Task: estimate the r²SCAN+rVV10 result for NiSnGe in F-43m (remark: doubtful).
Answer: density of states within about 0.4 eV of the Fermi level 0.322 states/eV per atom